DFT results

- KSnH (potassium tin hydride) (P21/m, no. 11): HSE06 calculated bandgap energy 0.89 eV
- Mg5ZnO6 (magnesium zinc oxide) (P4/mmm, no. 123), biaxially strained by +2% in the (001) plane: LDA calculated bandgap energy 2.84 eV
- TaPt intermetallic (Pmma, no. 51): HSE12s calculated bandgap energy 0.00 eV [experiment: TaPt (phase not stated): band gap = 0 eV (a metal, no gap)]
- ordered AlP0.4As0.4Sb0.2 (R3m, no. 160), pressure: 1.5 GPa: PBE0 calculated bandgap energy 1.52 eV
- Ta2WNi intermetallic (P4/mmm, no. 123): r2SCAN calculated bandgap energy 0.00 eV
- Sc2Ni2Ge (scandium nickel germanide) (Immm, no. 71), +3% biaxial (010) strain at constant perpendicular cell length: MS1 calculated bandgap energy 0.00 eV
- NaHS (I4/m, no. 87), biaxially strained by +2.4% in the (001) plane: r2SCAN calculated bandgap energy 3.42 eV
- WF3 (tungsten fluoride) (C2/m, no. 12), biaxially strained by +2.4% in the (001) plane: optB86b-vdW calculated bandgap energy 0.57 eV
- TiMnRhSn intermetallic (F-43m, no. 216): HSE06 calculated bandgap energy 0.77 eV
- Ba3PtO4 (barium platinum oxide) (I4/mmm, no. 139), biaxially strained by +0.5% in the (001) plane: DD-r2SCANH calculated bandgap energy 3.69 eV
- Y4BiP2Se (P2/m): BEEF-vdW calculated bandgap energy 0.00 eV
- Rb2Ca2SbBi (P4mm, no. 99), -1.5% uniaxial deformation along [100]: r2SCAN calculated bandgap energy 1.73 eV
- B3P2Sb (P3m1, no. 156), biaxially strained by +1% in the (0001) plane: HSE06 calculated bandgap energy 0.95 eV
- K2HgGeSe4 (I-42m, no. 121): HSE06 calculated bandgap energy 2.50 eV
- GeClBr (Pmn21, no. 31): HISS+SOC calculated bandgap energy 3.08 eV
- Ag2ZnSnS4 (Pc), +1.5% biaxial strain in the (001) plane: HISS+SOC calculated bandgap energy 2.41 eV